DFT results

According to optB88-vdW//rev-vdW-DF2, the reaction Ir(C2H4)2(acac)(g) → Ir(s) + 13/4 C2H4(g) + 2 CO(g) + 1/2 CH4(g) (acac: acetylacetonate) (remark: this method missed its lab check, putting depositions too far uphill) has an electronic energy change of the reaction, ΔE of 2.54 eV, a reaction free energy at 200 °C with each gas at 1 bar of -1.40 eV, a reaction free energy at 300 °C with each gas at 1 bar of -2.14 eV and a reaction free energy at 400 °C with each gas at 1 bar of -2.88 eV.

At the rev-vdW-DF2 level, the reaction Hf(N(CH3)2)3Cp(g) + SiH3N(CH3)2(g) → HfSi(s) + CH3NCH2(g) + 4 C2H4(g) + 3 HCN(g) + 4 H2(g) (remark: this method missed its lab check, putting depositions too far uphill) shows an electronic energy change of the reaction, ΔE of 9.62 eV, a reaction free energy at 200 °C with each gas at 1 bar of 1.60 eV, a reaction free energy at 300 °C with each gas at 1 bar of 0.17 eV and a reaction free energy at 400 °C with each gas at 1 bar of -1.26 eV.

At the r2SCAN+rVV10//rev-vdW-DF2 level, the reaction Rh(EtCp)(CO)2(g) + 0.4565 (CH3)3CNH2(g) → Rh(s) + 1.196 cyclo[C(CHCH3)CHCHCHCH](g) + 2 HCHO(g) + 0.4565 HCN(g) (remark: this method missed its lab check, putting depositions too far uphill) shows an electronic energy change of the reaction, ΔE of 4.00 eV, a reaction free energy at 200 °C with each gas at 1 bar of 2.11 eV, a reaction free energy at 300 °C with each gas at 1 bar of 1.77 eV and a reaction free energy at 400 °C with each gas at 1 bar of 1.43 eV.

According to optB88-vdW//rev-vdW-DF2, the reaction Pt(acac)2(g) + 6 H2O(g) → Pt(s) + 10 CO(g) + 13 H2(g) (acac: acetylacetonate) (remark: this method missed its lab check, putting depositions too far uphill) has an electronic energy change of the reaction, ΔE of 14.41 eV, a reaction free energy at 200 °C with each gas at 1 bar of 0.95 eV, a reaction free energy at 300 °C with each gas at 1 bar of -1.22 eV and a reaction free energy at 400 °C with each gas at 1 bar of -3.41 eV.

At the optB88-vdW//rev-vdW-DF2 level, the reaction MoCl5(g) + 13/3 SiH3Cl(g) → MoSi2(s) + 7/3 SiCl4(g) + 13/2 H2(g) (remark: this method missed its lab check, putting depositions too far uphill) shows an electronic energy change of the reaction, ΔE of -4.55 eV, a reaction free energy at 200 °C with each gas at 1 bar of -5.95 eV, a reaction free energy at 300 °C with each gas at 1 bar of -6.20 eV and a reaction free energy at 400 °C with each gas at 1 bar of -6.46 eV.

At the optB88-vdW//rev-vdW-DF2 level, the reaction ZrBr4(g) + 4 SiH4(g) → ZrSi2(s) + 2 SiBr2(g) + 8 H2(g), per ZrBr4 consumed (remark: this method missed its lab check, putting depositions too far uphill) shows an electronic energy change of the reaction, ΔE of 3.16 eV, a reaction free energy at 200 °C with each gas at 1 bar of 0.12 eV, a reaction free energy at 300 °C with each gas at 1 bar of -0.44 eV and a reaction free energy at 400 °C with each gas at 1 bar of -1.03 eV.

At the optB88-vdW//rev-vdW-DF2 level, the reaction Ir(hfac)(CO)2(g) → 5/6 IrF6(s) + 1/6 Ir(s) + 5 C(s) + 2 CO2(g) + HF(g) (hfac: hexafluoroacetylacetonate) (remark: this method missed its lab check, putting depositions too far uphill) shows an electronic energy change of the reaction, ΔE of -0.90 eV, a reaction free energy at 200 °C with each gas at 1 bar of -2.10 eV, a reaction free energy at 300 °C with each gas at 1 bar of -2.33 eV and a reaction free energy at 400 °C with each gas at 1 bar of -2.56 eV.

At the optB88-vdW//rev-vdW-DF2 level, the reaction Ni(acac)2(g) + 3 O2(g) → Ni(s) + 10 CO(g) + 7 H2(g) (acac: acetylacetonate) (remark: this method missed its lab check, putting depositions too far uphill) shows an electronic energy change of the reaction, ΔE of 1.22 eV, a reaction free energy at 200 °C with each gas at 1 bar of -9.61 eV, a reaction free energy at 300 °C with each gas at 1 bar of -11.47 eV and a reaction free energy at 400 °C with each gas at 1 bar of -13.33 eV.

At the rev-vdW-DF2 level, the reaction 1/2 [Cu(Me-amd)]2(g) + 7/2 [AlH(CH3)2]2(g) → CuAl2(s) + Al(Me-amd)(CH3)2(g) + 4 Al(CH3)3(g) + 7/2 H2(g) (Me-amd: N,N'-dimethylacetamidinate) (remark: this method missed its lab check, putting depositions too far uphill) shows an electronic energy change of the reaction, ΔE of -0.23 eV, a reaction free energy at 200 °C with each gas at 1 bar of -3.58 eV, a reaction free energy at 300 °C with each gas at 1 bar of -4.22 eV and a reaction free energy at 400 °C with each gas at 1 bar of -4.86 eV.

At the RPBE//rev-vdW-DF2 level, the reaction Co(Me-amd)2(g) + 1/2 (CH3)2NNH2(g) → Co(s) + 9/2 C2H4(g) + 11/6 N2(g) + 4/3 NH3(g) (Me-amd: N,N'-dimethylacetamidinate) (remark: this method missed its lab check, putting depositions too far uphill) shows an electronic energy change of the reaction, ΔE of -0.34 eV, a reaction free energy at 200 °C with each gas at 1 bar of -5.10 eV, a reaction free energy at 300 °C with each gas at 1 bar of -5.99 eV and a reaction free energy at 400 °C with each gas at 1 bar of -6.87 eV.

According to rev-vdW-DF2, the reaction Ru(EtCp)(dmpd)(g) + 29/2 O2(g) → Ru(s) + 14 CO2(g) + 9 H2(g) + H2O(g) (dmpd: 2,4-dimethylpentadienyl) (remark: this method missed its lab check, putting depositions too far uphill) has an electronic energy change of the reaction, ΔE of -56.70 eV, a reaction free energy at 200 °C with each gas at 1 bar of -62.59 eV, a reaction free energy at 300 °C with each gas at 1 bar of -63.56 eV and a reaction free energy at 400 °C with each gas at 1 bar of -64.56 eV.

At the optB88-vdW//rev-vdW-DF2 level, the reaction Cu(hfac)(vtms)(g) + 5/2 H2(g) + 4 O2(g) → Cu(s) + vtms(g) + 5 CO2(g) + 6 HF(g) (hfac: hexafluoroacetylacetonate, vtms: vinyltrimethylsilane, SiC5H12) (remark: this method missed its lab check, putting depositions too far uphill) shows an electronic energy change of the reaction, ΔE of -19.19 eV, a reaction free energy at 200 °C with each gas at 1 bar of -22.30 eV, a reaction free energy at 300 °C with each gas at 1 bar of -22.99 eV and a reaction free energy at 400 °C with each gas at 1 bar of -23.69 eV.

According to r2SCAN+rVV10//rev-vdW-DF2, the reaction 2 NiCp(NO)(g) + 3 Al(CH3)3(g) → Ni2Al3(s) + 2 CpH(g) + HCN(g) + 2 CO(g) + 1/2 N2(g) + 6 CH4(g) (remark: this method missed its lab check, putting depositions too far uphill) has an electronic energy change of the reaction, ΔE of -6.22 eV, a reaction free energy at 200 °C with each gas at 1 bar of -9.70 eV, a reaction free energy at 300 °C with each gas at 1 bar of -10.38 eV and a reaction free energy at 400 °C with each gas at 1 bar of -11.05 eV.

According to rev-vdW-DF2, the reaction Ti(CH3)2Cp2(g) + Si2H6(g) → TiSi2(s) + 4 CH3CCH(g) + 3 H2(g) (remark: this method missed its lab check, putting depositions too far uphill) has an electronic energy change of the reaction, ΔE of 5.69 eV, a reaction free energy at 200 °C with each gas at 1 bar of 1.75 eV, a reaction free energy at 300 °C with each gas at 1 bar of 1.00 eV and a reaction free energy at 400 °C with each gas at 1 bar of 0.26 eV.

At the RPBE//rev-vdW-DF2 level, the reaction 5 Ni(Me-amd)2(g) + 7/2 Al(CH3)3(g) → Ni5Al3(s) + 1/2 Al(Me-amd)(CH3)2(g) + 19/2 CH3CHNCH3(g) + 19/2 HCN(g) + 19/2 CH4(g) (Me-amd: N,N'-dimethylacetamidinate) (remark: this method missed its lab check, putting depositions too far uphill) shows an electronic energy change of the reaction, ΔE of -2.81 eV, a reaction free energy at 200 °C with each gas at 1 bar of -17.67 eV, a reaction free energy at 300 °C with each gas at 1 bar of -20.46 eV and a reaction free energy at 400 °C with each gas at 1 bar of -23.21 eV.

According to optB88-vdW//rev-vdW-DF2, the reaction Co(acac)3(g) + 2 SiH2I2(g) → CoSi2(s) + 3 CH3CCH(g) + 6 CO(g) + 9/2 H2(g) + 4 HI(g) (acac: acetylacetonate) (remark: this method missed its lab check, putting depositions too far uphill) has an electronic energy change of the reaction, ΔE of 16.05 eV, a reaction free energy at 200 °C with each gas at 1 bar of 3.98 eV, a reaction free energy at 300 °C with each gas at 1 bar of 1.85 eV and a reaction free energy at 400 °C with each gas at 1 bar of -0.28 eV.

At the optB88-vdW//rev-vdW-DF2 level, the reaction W((CH3)3CN)2(N(CH3)2)2(g) + 3 H2(g) → W(s) + 4 HCN(g) + 8 CH4(g) (remark: this method missed its lab check, putting depositions too far uphill) shows an electronic energy change of the reaction, ΔE of 2.71 eV, a reaction free energy at 200 °C with each gas at 1 bar of -3.53 eV, a reaction free energy at 300 °C with each gas at 1 bar of -4.75 eV and a reaction free energy at 400 °C with each gas at 1 bar of -5.95 eV.

At the rev-vdW-DF2 level, the reaction Cu(hfac)(cod)(g) + 2 Al(C2H5)3(g) → CuAl(s) + Al(C2H5)2(hfac)(g) + cod(g) + 2 C2H4(g) + 2 C2H6(g) (cod: 1,5-cyclooctadiene, hfac: hexafluoroacetylacetonate) (remark: this method missed its lab check, putting depositions too far uphill) shows an electronic energy change of the reaction, ΔE of -2.17 eV, a reaction free energy at 200 °C with each gas at 1 bar of -3.99 eV, a reaction free energy at 300 °C with each gas at 1 bar of -4.35 eV and a reaction free energy at 400 °C with each gas at 1 bar of -4.70 eV.

At the RPBE//rev-vdW-DF2 level, the reaction MoCp2Cl2(g) + H2O2(g) → Mo(s) + 5/3 CpH(g) + 5/3 CO(g) + 1/6 O2(g) + 2 HCl(g) (remark: this method missed its lab check, putting depositions too far uphill) shows an electronic energy change of the reaction, ΔE of 0.10 eV, a reaction free energy at 200 °C with each gas at 1 bar of -2.94 eV, a reaction free energy at 300 °C with each gas at 1 bar of -3.49 eV and a reaction free energy at 400 °C with each gas at 1 bar of -4.03 eV.

According to rev-vdW-DF2, the reaction Ti(N(CH3)2)3Cp(g) + 11 AlH(CH3)2(g) → TiAl(s) + 10 Al(CH3)3(g) + 3 HCN(g) + 7/2 H2(g) (remark: this method missed its lab check, putting depositions too far uphill) has an electronic energy change of the reaction, ΔE of -0.16 eV, a reaction free energy at 200 °C with each gas at 1 bar of -3.50 eV, a reaction free energy at 300 °C with each gas at 1 bar of -4.19 eV and a reaction free energy at 400 °C with each gas at 1 bar of -4.86 eV.

At the optB88-vdW//rev-vdW-DF2 level, the reaction Ni(iPr-amd)2(g) + 1/2 [AlCl3]2(g) + 1/2 H2(g) → NiAl(s) + 2 CH3CH(CH3)NC(CH3)NC(CH3)CH3(g) + 3 HCl(g) (iPr-amd: N,N'-diisopropylacetamidinate) (remark: this method missed its lab check, putting depositions too far uphill) shows an electronic energy change of the reaction, ΔE of 3.50 eV, a reaction free energy at 200 °C with each gas at 1 bar of 0.75 eV, a reaction free energy at 300 °C with each gas at 1 bar of 0.25 eV and a reaction free energy at 400 °C with each gas at 1 bar of -0.25 eV.

According to rev-vdW-DF2, the reaction RuCp2(g) + 15/4 Al(CH3)3(g) → RuAl(s) + 11/4 AlCp(g) + 15/2 CH4(g) (remark: this method missed its lab check, putting depositions too far uphill) has an electronic energy change of the reaction, ΔE of -2.25 eV, a reaction free energy at 200 °C with each gas at 1 bar of -4.55 eV, a reaction free energy at 300 °C with each gas at 1 bar of -5.02 eV and a reaction free energy at 400 °C with each gas at 1 bar of -5.48 eV.

According to rev-vdW-DF2, the reaction W((CH3)3CN)2(N(CH3)2)2(g) + 3 SiH2Cl2(g) → WSi2(s) + 2 CH3C(CH2)CH3(g) + 2 CH3NCH2(g) + SiCl2(g) + 4 HCl(g) + 2 NH3(g) (remark: this method missed its lab check, putting depositions too far uphill) has an electronic energy change of the reaction, ΔE of 5.91 eV, a reaction free energy at 200 °C with each gas at 1 bar of 0.72 eV, a reaction free energy at 300 °C with each gas at 1 bar of -0.30 eV and a reaction free energy at 400 °C with each gas at 1 bar of -1.31 eV.

According to optB88-vdW//rev-vdW-DF2, the reaction Ti(C6H6)2(g) + SiCl4(g) + 2 H2(g) → TiSi(s) + 2 C6H6(g) + 4 HCl(g) (remark: this method missed its lab check, putting depositions too far uphill) has an electronic energy change of the reaction, ΔE of 1.71 eV, a reaction free energy at 200 °C with each gas at 1 bar of 0.30 eV, a reaction free energy at 300 °C with each gas at 1 bar of 0.00 eV and a reaction free energy at 400 °C with each gas at 1 bar of -0.30 eV.

At the RPBE//rev-vdW-DF2 level, the reaction Sc(N(CH3)2)3(g) + 1/2 Si2H6(g) → ScSi(s) + 3 CH3NCH2(g) + 3 H2(g) (remark: this method missed its lab check, putting depositions too far uphill) shows an electronic energy change of the reaction, ΔE of 2.36 eV, a reaction free energy at 200 °C with each gas at 1 bar of -0.92 eV, a reaction free energy at 300 °C with each gas at 1 bar of -1.50 eV and a reaction free energy at 400 °C with each gas at 1 bar of -2.07 eV.

According to RPBE//rev-vdW-DF2, the reaction 7/4 ZrI4(g) + 1/2 Si2Cl6(g) + 7/2 H2(g) → ZrSi(s) + 3/4 ZrCl4(g) + 7 HI(g) (remark: this method missed its lab check, putting depositions too far uphill) has an electronic energy change of the reaction, ΔE of 4.91 eV, a reaction free energy at 200 °C with each gas at 1 bar of 3.30 eV, a reaction free energy at 300 °C with each gas at 1 bar of 3.01 eV and a reaction free energy at 400 °C with each gas at 1 bar of 2.73 eV.

At the RPBE//rev-vdW-DF2 level, the reaction 5 Ti(CH3)Cl3(g) + 21/2 SiH3CH3(g) → Ti5Si3(s) + 15/2 SiH2Cl2(g) + 1/2 H2(g) + 31/2 CH4(g) (remark: this method missed its lab check, putting depositions too far uphill) shows an electronic energy change of the reaction, ΔE of -6.01 eV, a reaction free energy at 200 °C with each gas at 1 bar of -8.32 eV, a reaction free energy at 300 °C with each gas at 1 bar of -8.99 eV and a reaction free energy at 400 °C with each gas at 1 bar of -9.63 eV.

At the rev-vdW-DF2 level, the reaction 7 Al(CH3CH(CH2)CH3)3(g) + ZrI4(g) → ZrAl3(s) + 4 Al(CH3CH(CH2)CH3)2I(g) + 13 CH3C(CH2)CH3(g) + 13/2 H2(g) (remark: this method missed its lab check, putting depositions too far uphill) shows an electronic energy change of the reaction, ΔE of 7.70 eV, a reaction free energy at 200 °C with each gas at 1 bar of -5.15 eV, a reaction free energy at 300 °C with each gas at 1 bar of -7.44 eV and a reaction free energy at 400 °C with each gas at 1 bar of -9.74 eV.

At the r2SCAN+rVV10//rev-vdW-DF2 level, the reaction 3 Ni(dmap)2(g) + 1/2 [AlCl3]2(g) + 3/2 H2(g) → Ni3Al(s) + 3 Hdmap(g) + 3 CH3N(CH3)CH2C(CH3)O(g) + 3 HCl(g) (Hdmap: 1-dimethylamino-2-propanol, dmap: 1-dimethylamino-2-propoxide) (remark: this method missed its lab check, putting depositions too far uphill) shows an electronic energy change of the reaction, ΔE of 3.26 eV, a reaction free energy at 200 °C with each gas at 1 bar of -1.24 eV, a reaction free energy at 300 °C with each gas at 1 bar of -2.12 eV and a reaction free energy at 400 °C with each gas at 1 bar of -2.99 eV.

At the RPBE//rev-vdW-DF2 level, the reaction Ta(N(CH3)2)5(g) + 3 N2H4(g) → TaN(s) + 10 HCN(g) + 16 H2(g) (remark: this method missed its lab check, putting depositions too far uphill) shows an electronic energy change of the reaction, ΔE of 13.37 eV, a reaction free energy at 200 °C with each gas at 1 bar of -5.13 eV, a reaction free energy at 300 °C with each gas at 1 bar of -8.14 eV and a reaction free energy at 400 °C with each gas at 1 bar of -11.18 eV.

According to optB88-vdW//rev-vdW-DF2, the reaction 7 AlH3(N(CH3)3)(g) + 3 [CuCl]3(g) → Cu9Al4(s) + 3 AlCl3(g) + 7 N(CH3)3(g) + 21/2 H2(g) (remark: this method missed its lab check, putting depositions too far uphill) has an electronic energy change of the reaction, ΔE of -12.50 eV, a reaction free energy at 200 °C with each gas at 1 bar of -18.45 eV, a reaction free energy at 300 °C with each gas at 1 bar of -19.60 eV and a reaction free energy at 400 °C with each gas at 1 bar of -20.76 eV.

At the rev-vdW-DF2 level, the reaction Cu(s) + HI(g) → CuI(s) + 1/2 H2(g) (remark: not checked against measurements) shows an electronic energy change of the reaction, ΔE of -0.65 eV, a reaction free energy at 200 °C with each gas at 1 bar of -0.26 eV, a reaction free energy at 300 °C with each gas at 1 bar of -0.19 eV and a reaction free energy at 400 °C with each gas at 1 bar of -0.12 eV.